Calculated properties

When the neutral V_Te defect (2-fold site) in TaPtTe5 (P2_1/m) (periodic cell with 28 atoms) is calculated with rVV10, the density of states within about 0.4 eV of the Fermi level is 0.391 states/eV per atom. We ran r2SCAN on the (10-10) Ca3Ag3AsSb2 surface (P-62m) (19.0 Å thick film) and found that its surface energy is 0.86 J/m². When the Si_In defect in HfPdAgIn (F-43m) (1 in every 8 substituted) is calculated with PBEsol, the substitution energy is 0.28 eV. We ran r2SCAN+D3(BJ) on a free-standing 2D crystal of ordered In0.5Ga0.5Se (P3m1) (2L) and found that its theoretical band gap is 1.48 eV. When Lu substituting for Ba (site 1 of 2) in Ba2ZnO3 (C2/c) (1 in 8) is calculated with HSE06 (remark: doubtful: the k-mesh, or the interpolation on it, may be too coarse), the theoretical widest gap near the Fermi level is 3.580 eV. We ran r2SCAN on Sc4GeS2 (P2_1/m) and found that its density of states within about 0.4 eV of the Fermi level is 0.593 states/eV per atom. We ran PBEsol on the (110) Fe2PtAu surface (P4/mmm) (3.8 Å thick film) and found that its surface energy is 2.00 J/m². When the neutral V_As defect (next to 4 In) in In7AlP4As4 (Cmm2) (32-atom cell, chemical potentials of the pure elements) is calculated with r2SCAN+D3(BJ)-ATM, the formation energy is 2.94 eV. We ran vdW-DF-cx on Mg3Te2Se (Immm) (remark: doubtful: it includes the strain energy of another functional's geometry) and found that its energy of mixing from MgSe and MgTe in the Fm-3m structure is 21.97 meV/atom. We ran r2SCAN on the neutral H_i defect in CaAu2 (Imma) (24-site supercell, μ_Ca at the Ca-rich limit) and found that its formation energy is 0.35 eV. When Sc2Ni3Ge (P6_3/mmc) is calculated with PBEsol+DMFT, the largest lasting moment of a d shell in the paramagnet is 0.060 μB, the largest instantaneous moment of a d shell is 1.018 μB and the mass enhancement of the quasiparticles is 1.200. When the (010) surface of Fe4Co4PtNi (Amm2) (3.6 Å film) is calculated with HSE06, the net magnetic moment is 2.21 μB per atom. When SrCaMg4Al4N8 (P1) is calculated with v2-sregTM, the median energy of the optical transitions is 6.910 eV. We ran r2SCAN+rVV10 on the Hg_Ga defect (site 2 of 3) in GaAlO3 (Cm) (1 in every 9 substituted) and found that its substitution energy is 5.47 eV. We ran r2SCAN on the Y_Ca defect in CaCuF5 (C2/c) (1 in every 4 substituted) (remark: not the ground state; doubtful: two programs disagree under PBEsol) and found that its substitution energy is -4.39 eV. When a neutral Si interstitial in Co3Al3Si (R-3m) (28-atom cell, from the pure elements) is calculated with AM05 (remark: doubtful: it includes the strain energy of another functional's geometry), the formation energy is -0.99 eV. When the Ta_La defect (site 1 of 2) in C-type La2O3 (1 in every 16 substituted) is calculated with PBEsol, the substitution energy is 3.74 eV. When the Cu_Ni defect in kullerudite (NiSe2) (1 in every 8 substituted) is calculated with r2SCAN, the lattice constant a is 4.899 Å, the lattice constant b is 6.043 Å, the lattice constant c is 3.665 Å, the mean distance from the doped site to its 6 nearest neighbours is 2.543 Å and the change in volume per atom is 1.215 %. We ran r2SCAN+rVV10 on a free-standing 2D crystal of HgPH3 (P2_1/m) (1-layer) and found that its share of 589 nm light that the free film absorbs is 0.000 % and its share of 193 nm light that the free film absorbs is 4.165 %. When the (100) surface of K2NiF4-type Ca2SiO4 (I4/mmm) (5.3 Å film) is calculated with HSE06, the ionization potential is 4.75 eV. When CeAu4Zn2 (I4/mmm) is calculated with PBEsol, the net magnetic moment is 0.08 μB per atom. We ran r2SCAN on the Fe_Ag defect in 2H-Ag (1 in every 36 substituted) (remark: doubtful) and found that its net spin moment of the cell is 3.542 μB. We ran HSE06+D3(BJ) on a sheet of In3GaSe3S (Pm) (2 layers) (remark: doubtful) and found that its electron affinity is 4.07 eV. When Sr2Ir4InSb3 (P-4m2) is calculated with LDA, the density of states within about 0.4 eV of the Fermi level is 0.574 states/eV per atom. When a neutral C-on-Ti antisite in TiNbCAs (P-3m1) (32-atom cell) is calculated with BEEF-vdW, the density of states within about 0.4 eV of the Fermi level is 0.415 states/eV per atom. We ran PBEsol on the neutral V_Na defect (14-fold site) in Na5CuO2Te (P4/mmm) (36-atom cell, chemical potentials of the pure elements) and found that its formation energy is 2.30 eV. When LaLuO3 (R-3) is calculated with PBEsol, the bulk modulus is 131 GPa. We ran N12-SX on the (11-20) surface of NaAcTe2 (R-3m) (7.1 Å film) and found that its theoretical smallest direct gap is 1.845 eV. We ran HSE06 on the (001) surface of NaCrF6 (Fm-3m) (8.1 Å film) and found that its ionization potential is 10.21 eV. When Hg3STe2 (Cm) is calculated with AM05, the volume is 31.8 Å³ per atom. When the (111) Sc6In2O surface (Fm-3m) (20.5 Å thick film) is calculated with PBEsol, the surface energy is 1.38 J/m². When the Sr_Ba defect in BaPdTe (P6_3/mmc) (1 in every 8 substituted) is calculated with vdW-DF2 (remark: doubtful: it includes the strain energy of another functional's geometry), the substitution energy is 0.29 eV.